CaPtP (Pmc2₁), (1 1 0) surface plane, slab thickness = 11.5 Å by r²SCAN → electron affinity (EA) 3.46 eV
Li₂TlAsI₆ (R3̄), (112̄0) surface plane, slab thickness = 10.8 Å by PBEsol → electron affinity (EA) 4.41 eV
BeZnS₂ (Pmc2₁), (0 1 0) surface plane, slab thickness = 6.3 Å by LDA → electron affinity (EA) 3.28 eV
Zr₂TiGeO₈ (Imm2), (1 0 0) surface plane, slab thickness = 9.9 Å by HSE06 → electron affinity (EA) 4.64 eV
Bi₂Te₂Se (P2₁/m), (0 1 0) surface plane, slab thickness = 4.3 Å by TM → electron affinity (EA) 4.49 eV
Rb2KTcO4 (I-4), (100) surface, 12.7 Å film by r²SCAN → electron affinity (EA) 2.28 eV
Sb2AsS2 (C2/m), sheet, 2 layers by LDA → electron affinity (EA) 3.88 eV
YGeS (P4/nmm), (1 0 1) surface plane, slab thickness = 6.9 Å by r²SCAN → electron affinity (EA) 4.14 eV
InGaS2 (P21/m), (010) surface, 11.0 Å film by r2SCAN+D3(BJ)-ATM → electron affinity (EA) 3.58 eV
barium titanate (BaTiO₃) (C2/c), (0 1 0) surface plane, slab thickness = 10.8 Å by r2SCAN+D3(BJ)-ATM → electron affinity (EA) 1.45 eV; vs experiment: BaTiO3 (P4mm): electron affinity = 3.82 eV
RbGdO2 (R-3m), (11-20) surface, 7.0 Å film by r²SCAN → electron affinity (EA) 0.96 eV
GaMoO₄F (P4/nmm), (1 0 0) surface plane, slab thickness = 6.8 Å by PBEsol → electron affinity (EA) 4.78 eV
Na₂HgF₄ (C2/m), (0 1 0) surface plane, slab thickness = 8.5 Å by PBEsol → electron affinity (EA) 3.88 eV
Ag₂GeS₂Te (Imm2), (0 1 0) surface plane, slab thickness = 17.8 Å by vdW-DF2 → electron affinity (EA) 5.21 eV
PtPdTe2Se2 (P21/c), (010) surface, 6.5 Å film by PBEsol (remark: doubtful: this method may have relaxed the cell to another structure than the given one) → electron affinity (EA) 4.90 eV
Pb₂SnS₃ (Pmmn), (0 1 0) surface plane, slab thickness = 6.2 Å by HSE06 → electron affinity (EA) 3.31 eV
CdHg₄Se₂Te₃ (R3m), (112̄0) surface plane, slab thickness = 6.8 Å by HSE06 → electron affinity (EA) 4.10 eV
Sr₄SbBr₅ (C2/m), (0 1 0) surface plane, slab thickness = 9.2 Å by r²SCAN → electron affinity (EA) 2.41 eV
CoSnF₆ (R3̄), (101̄0) surface plane, slab thickness = 4.5 Å by HSE06 → electron affinity (EA) 6.01 eV
GeSi5 (P21/m), (010) surface, 7.7 Å film, hydrogen-capped by HSE06 → electron affinity (EA) 3.24 eV
calcium nitride fluoride (Ca₂NF) (Fd3̄m), (0 0 1) surface plane, slab thickness = 7.4 Å by PBEsol → electron affinity (EA) 1.59 eV
InGa3N4 (I-42m), (100) surface, 11.6 Å film by PBEsol → electron affinity (EA) 4.12 eV
Ba₂SrWO₆ (C2/m), (0 1 0) surface plane, slab thickness = 12.0 Å by PBEsol → electron affinity (EA) 2.08 eV
CsLiCdTe₂ (I4̄m2), (1 0 0) surface plane, slab thickness = 9.2 Å by PBEsol → electron affinity (EA) 3.03 eV
MoSeTe (P6₃mc), atomically thin sheet, 1L by sX-LDA (remark: doubtful) → electron affinity (EA) 4.49 eV
Lu₂ZrO₅, thin film exposing the (001) face, slab thickness of about 11 Å, surface indexed in the ordered cell by vdW-DF2 → electron affinity (EA) 1.66 eV
HfZr₃S₈ (R3̄m), atomically thin sheet, 2-layer-thick film by LDA → electron affinity (EA) 5.63 eV
In₃Al₂NP₄ (Cm), (0 1 0) surface plane, slab thickness = 3.9 Å by r2SCAN+rVV10 → electron affinity (EA) 3.53 eV
Cs₂MgCl₄ (I4/mmm), (1 0 0) surface plane, slab thickness = 12.6 Å by LAK → electron affinity (EA) 1.35 eV
Cu₂ZrS₃ (C2/m), (1 1 0) surface plane, slab thickness = 10.9 Å by HSE06 → electron affinity (EA) 4.35 eV
stannous chloride (SnCl₂) (C2/m), atomically thin sheet, 2-layer-thick film by HSE12 → electron affinity (EA) 3.39 eV
RbIn₄I₅, thin film exposing the (100) face, ~11 Å thick ({310} of the parent cubic lattice) by PBEsol → electron affinity (EA) 2.79 eV